Computed values

Task: estimate the DFT-PBEsol result for PbCdSTe in R3m, No. 160 (at 0.5 GPa) (remark: doubtful: the gap is so narrow that the bands may be crossed or inverted).
Answer: calculated smallest direct gap 0.514 eV

Q: What does TPSS give for Al3SbAs2 in P-3m1 (P3m1 order with 17% unlike pairs) (remark: doubtful: it includes the strain energy of another functional's geometry)?
A: The energy relative to the P-3m1 order with 33% unlike pairs is 7.012 meV/atom.

Task: estimate the rev-vdW-DF2 result for RhSeSO₈ in Cm, No. 8.
Answer: lattice constant a 9.019 Å, lattice constant b 7.207 Å, lattice constant c 4.698 Å, density 3.768 g/cm³, mean distance to the nearest neighbour 1.626 Å and β of the conventional cell 99.25 °

Task: estimate the MACE-MPA-0 (machine-learned potential) result for In₄AlP₄As in I4̄m2, No. 119.
Answer: elastic constant C44 41.00 GPa, Poisson's ratio (Hill average) 0.316, Vickers hardness (empirical estimate) 4.428 GPa, longitudinal speed of sound in a polycrystal 4.974 km/s, transverse speed of sound in a polycrystal 2.582 km/s and elastic Debye temperature 290.9 K

Q: What does DFT-r2SCAN give for Ta₃ZnN in Cmcm, No. 63 (at 6 GPa)?
A: The volume is 13.8 Å³ per atom.

Q: What does BEEF-vdW give for Ga5N2PSb2 in R3m (at 10 GPa)?
A: The volume is 17.1 Å³ per atom.

Q: What does DFT-PBEsol give for Fe6PtPdNi2 in P4mm (-1.5% biaxial strain in the (001) plane) (remark: doubtful)?
A: The energy relative to the unstrained cell is 3.731 meV/atom.

Q: What does rev-vdW-DF2 give for ordered Al₀.₅In₀.₅Cl₃ in C2/c, No. 15?
A: The electron effective mass is 0.76 electron masses.

Task: estimate the rev-vdW-DF2 result for SnPb7Se4Te4 in Pm (-0.8% biaxial strain in the (010) plane).
Answer: energy relative to the unstrained cell 1.122 meV/atom and mean in-plane stress, positive in tension -0.703 GPa

Task: estimate the HSE06+D3 result for C₂H₁₂F₆N₆Ti in C2/m, No. 12 (-1.2% biaxial strain in the (001) plane).
Answer: calculated smallest direct gap 4.407 eV, energy relative to the unstrained cell 0.689 meV/atom and mean in-plane stress, positive in tension -0.922 GPa

Q: What does DFT-PBEsol give for Au₃BiSe₄ in I4̄2m, No. 121?
A: The reflectance at 589 nm is 43.06 %, the refractive index at 589 nm is 2.692, the extinction coefficient at 589 nm is 2.298, the refractive index at 193 nm is 1.801 and the extinction coefficient at 193 nm is 1.721.

Q: What does DFT-HSE06 give for Sc₆As₄TeS in C2/m, No. 12 (+2% uniaxial strain along [001], other dimensions held)?
A: The density of states within about 0.4 eV of the Fermi level is 0.290 states/eV per atom.

Task: estimate the PET-OMat-S (machine-learned potential) result for Cu5SnSi in P4/mmm (-3% uniaxial strain along [110]).
Answer: volume 14.2 Å³ per atom

Task: estimate the MEAM (force field) result for Fe₃Pd₅ in P4/mmm, No. 123.
Answer: lowest optical phonon at the zone centre (negative if imaginary) 43.10 cm⁻¹

Q: What does HSE06+D3 give for C₆H₄F₈N₂O₆ in P1̄, No. 2 (+0.8% biaxial strain in the (100) plane)?
A: The calculated smallest direct gap is 6.397 eV, the energy relative to the unstrained cell is -0.262 meV/atom and the mean in-plane stress, positive in tension is 0.227 GPa.

Q: What does r²SCAN+D3(BJ) give for C₃H₃ClN₂O₃ in P2₁/m, No. 11 (remark: doubtful)?
A: The hole mass (harmonic mean over directions) is 3.508 m_e.

Task: estimate the DFT-r2SCAN result for tetragonal SrCuO₂.
Answer: density of states within about 0.2 eV of the Fermi level 0.175 states/eV per atom, mean Fermi velocity 6.883 10⁵ m/s, shear modulus (Hill average) 72.29 GPa, Young's modulus (Hill average) 181.5 GPa, elastic constant C11 264.9 GPa and elastic constant C12 129.3 GPa

Q: What does HSE06+D3(BJ) give for BiNb₂Te₃ in P3̄m1, No. 164 (on the lattice of BiSb2Te3)?
A: The calculated band gap is 0.00 eV.

Task: estimate the PET-MAD-S 1.6 (machine-learned potential) result for Cu2SiTe3 in Cm (Imm2 order).
Answer: energy relative to the Cc order 0.185 meV/atom

Task: estimate the DFT-HSE06 result for Ti₃MoCo₂Si₃ in Amm2, No. 38 (+2% biaxial strain in the (001) plane, other dimensions held).
Answer: density of states within about 0.2 eV of the Fermi level 0.380 states/eV per atom, energy relative to the unstrained cell 14.70 meV/atom and mean in-plane stress, positive in tension 8.416 GPa

Task: estimate the PET-OMat-S (machine-learned potential) result for Sn₃Ge₂SiN₈ in R3m, No. 160 (+0.5% uniaxial strain along [1-100]).
Answer: volume 11.6 Å³ per atom

Task: estimate the SCAN result for WMo₂CrC₄ in Cm, No. 8.
Answer: density of states within about 0.4 eV of the Fermi level 0.241 states/eV per atom

Q: What does PET-MAD-S 1.6 (machine-learned potential) give for Mg₂CuGaSe₄ in Ama2, No. 40?
A: The bulk modulus is 53 GPa.

Q: What does DFT-r2SCAN give for GaAl₄P₄As in R3m, No. 160 (on the lattice of GaAl4P4Sb)?
A: The mean distance to the nearest neighbour is 2.419 Å and the mean distance from the As site to its 4 nearest neighbours is 2.468 Å.